Calculated properties

When Co incorporated on the vanadium sublattice (Co$_\text{V}$) in VIn$_{2}$AlO$_{6}$ (space group R3, #146) (1/4 substitution) is calculated with hybrid DFT (HSE06) (remark: doubtful: the run may have ended in a false, metastable or unconverged electronic or spin state), the calculated maximum gap around the Fermi energy is 1.713 eV and the calculated E$_{LUMO}$ − E$_{HOMO}$ is 0.000 eV.

We ran hybrid DFT (HSE06) on K substituting for Ba in Ba2CePtO6 (space group Fm-3m) (1 in 6) and found that its calculated maximum gap around the Fermi energy is 3.053 eV and its calculated E$_{LUMO}$ − E$_{HOMO}$ is 0.000 eV.

We ran hybrid DFT (HSE06) on Pb4SnZnTe6 (space group P1) and found that its calculated maximum gap around the Fermi energy is 0.596 eV and its calculated E$_{LUMO}$ − E$_{HOMO}$ is 0.596 eV.

We ran vdW-DF on a neutral Ga self-interstitial (Ga$_\text{i}$) in Ga$_{8}$Te$_{3}$SeS$_{4}$ (space group P1, #1) (32-atom supercell) and found that its calculated maximum gap around the Fermi energy is 0.938 eV and its calculated E$_{LUMO}$ − E$_{HOMO}$ is 0.000 eV.